{"formula": "C4Ge2Si5Sn", "sg": "P3m1, no. 156", "case": "+2.4% uniaxial strain along [1-100], other dimensions held", "xc": "GGA-PBE", "mean distance to the closest neighbouring atom [Å]": 1.998, "shortest Sn nearest-neighbour distance [Å]": 2.150, "distance from tin to the furthest atom in its first coordination sphere [Å]": 2.156}
{"formula": "CuGa2Gd", "sg": "Cmmm, no. 65", "xc": "GGA-PBE", "atomic volume [Å3/atom]": 19.1}
{"formula": "S5SeSn3", "sg": "P3m1, no. 156", "case": "-2.25% biaxial strain in the (0001) plane, other dimensions held", "xc": "PBE+D3(BJ)", "mean distance to the closest neighbouring atom [Å]": 2.577, "shortest S nearest-neighbour distance [Å]": 2.564, "distance from sulfur to the furthest atom in its first coordination sphere [Å]": 2.569}
{"formula": "RuCoPdSi6", "sg": "I4mm", "xc": "GGA-PBE", "atomic volume [Å3/atom]": 14.9}
{"formula": "AlLa2O6Sc", "sg": "P-6m2, no. 187", "xc": "GGA-PBEsol", "atomic volume [Å3/atom]": 14.1}
{"formula": "Sb2Se3", "case": "two-dimensional crystal", "xc": "GGA-PBE", "theoretical band gap [eV]": 0.75}
{"formula": "AlAsIn5P5", "sg": "P3m1, no. 156", "case": "+2.4% uniaxial strain along [1-100]", "xc": "GGA-PBEsol", "unit-cell edge length a [Å]": 4.197, "cell length c [Å]": 20.16, "volumetric mass density [g/cm3]": 4.560, "mean distance to the closest neighbouring atom [Å]": 2.510, "shortest In nearest-neighbour distance [Å]": 2.539, "distance from indium to the furthest atom in its first coordination sphere [Å]": 2.623}
{"formula": "Cd2Ge2SeTe3", "sg": "Pmmm, no. 47", "xc": "r2SCAN meta-GGA", "formation energy per atom [eV/atom]": -0.22}
{"formula": "As4Ga3In", "sg": "Cc, no. 9", "xc": "PBE+D4", "remark": "doubtful: it includes the strain energy of another functional's geometry", "formation energy per atom [eV/atom]": -0.24}
{"formula": "MnGa2S4", "sg": "I-4", "xc": "GGA-PBE", "total magnetic moment per atom [Bohr magnetons per atom]": 0.71}
{"formula": "Mg4Ni3", "sg": "C2/m", "xc": "MACE-MPA-0 (machine-learned potential)", "remark": "without LO-TO splitting", "maximum zone-center phonon frequency (no LO-TO splitting) [cm-1]": 301}
{"formula": "O8Sn7Zn", "sg": "Cm, no. 8", "xc": "rev-vdW-DF2", "theoretical Eg (direct) [eV]": 0.565}